Formula & Space group & Case & Method & Remark & Result \\
\hline
Zr4N5 & C2/m & (001) surface, 13.6 Å film & rMS-RPBEl & - & density of states within about 0.2 eV of the Fermi level 0.213 states/eV per atom \\
TiTaMoIr & F-43m & - & BEEF-vdW & doubtful: it includes the strain energy of another functional's geometry & formation energy -0.6 eV/atom \\
MnNi$_5$ & Cmmm & (010)-oriented surface, film 20.9 angstroms in thickness & HSEsol & - & calculated band gap 0.0 eV \\
ZnCN2 & R-3m & - & HSEsol & - & calculated smallest direct gap 4.551 eV \\
IrCoPtAl & P4mm & (110)-oriented surface, film 3.9 angstroms in thickness & DFT (r2SCAN) & - & mean distance to the nearest neighbour 2.498 Å; distance between the film's outermost nuclei 2.294 Å; shortest distance between two atoms 2.481 Å \\
PdSnS & Pca2$_1$ & neutral point defect Sn$_{i}$, 24-atom simulation cell, with respect to the elemental phases & hybrid DFT (HSE06) & doubtful: it includes the strain energy of another functional's geometry & formation energy 4.0 eV \\
Sc4AlN3 & P63/mmc & Si substituting for Al, 16.7% Si & r²SCAN+rVV10 & - & density of states within about 0.4 eV of the Fermi level 0.226 states/eV per atom \\
Rb$_2$PdF$_5$ & P4/mmm & neutral point defect V$_{F}$ (6-fold site), 32-atom host supercell & TM & - & density of states within about 0.4 eV of the Fermi level 0.094 states/eV per atom \\